gaseous [CuH]2, name: copper monohydride dimer / CCSD(T)//ωB97X-D3(BJ) (remark: not checked against measurements) / vertical ionization potential: 8.50 eV / AIE (cation rearranges): 7.93 eV / electron affinity (vertical): 1.37 eV / adiabatic electron affinity (EA_a): 1.40 eV / negative-ion vertical detachment energy: 1.51 eV
α-quartz SiO2 in P3221, vacancy of Si, net spin 1 μB at charge -3 and 0 μB at charge -4, in a metastable form at charge -3 / HISS (remark: an unsure charge correction; such barriers missed their lab check, and real ones can be far lower) / classical electron capture barrier at charge -3 from the configuration coordinate diagram: 0.49 eV
oxygen vacancy in amorphous InGaZnO$_4$, Fermi level at the conduction band minimum, against ½O2 / HSE06 (relaxed in HSE06) (remark: a learned potential made the glass; not checked against measurements) / standard deviation of the formation energy over sites, charge state +2: 0.59 eV
atomic P on the Si-terminated MoSi$_2$(112) surface (tetragonal phase) / rev-vdW-DF2 (remark: this method missed its lab check; the surface itself rearranges) / E$_f$ (vs. PH$_3$(g), H$_2$(g)): -1.13 eV
orthorhombic AlPtCa in Pnma, r2SCAN structure, axes b < a < c / r²SCAN with spin–orbit coupling + Boltzmann transport with a constant mean free path (remark: the same calculation in r2SCAN missed its lab check; the mean Hall coefficient's sign depends on the scattering that is assumed; so anisotropic that a polycrystal's value can lie far from the mean) / normal Hall coefficient at 295 K (low field along a, negative for n-type conduction): 2.45 ×10⁻¹⁰ m³/C / ordinary low-field Hall coefficient R$_H$ for B ∥ b at 295 K (negative for electrons): -7.01 ×10⁻¹⁰ m³/C / normal Hall coefficient at 295 K in a weak magnetic field parallel to c (negative for n-type conduction): 2.65 ×10⁻¹⁰ m³/C / direction-averaged ordinary low-field Hall coefficient R$_H$ at 295 K (negative for electrons): -0.639 ×10⁻¹⁰ m³/C
Ti-doped polar orthorhombic HfO$_2$ (Pca2₁) with Ti on 6.25% of cation sites, (001) film at -2% biaxial strain, one quasi-random Hf30Ti2O64 cell, uniform polarization reversal with oxygen crossing the cation planes, through Pbcm / LDA (remark: the same calculation in r2SCAN+rVV10 missed its lab check; real films switch at far lower fields) / forward-switching intrinsic E$_c$, from the steepest gradient of the energy–polarization path: 20.7 MV/cm / ideal coercive field from the steepest point of the switching energy profile, backward: 20.5 MV/cm
the gas-phase ion-pair formation e⁻ + HCHO → CH2⁺ + O⁻ + e⁻ / r²SCAN-D4//ωB97X-D3(BJ) (remark: not checked against measurements) / thermodynamic threshold (T = 0 K): 16.50 eV
orthorhombic AlHf in Cmcm, stoichiometric crystal / PBEsol + transition-state theory with r²SCAN vibrations (remark: the same calculation in r2SCAN missed its lab check on diffusion in compounds; a lower path may exist) / activation energy for net-transport (non-tracer) diffusion of whole formula units along the b axis at 300 °C: 4.83 eV / log10 of the mass-transport (not tracer) diffusion coefficient of whole formula units in cm²/s at 100 °C along the b axis: -64.9 / log10 of the mass-transport (not tracer) diffusion coefficient of whole formula units in cm²/s at 300 °C along the b axis: -42.1 / log10 of the mass-transport (not tracer) diffusion coefficient of whole formula units in cm²/s at 400 °C along the b axis: -35.8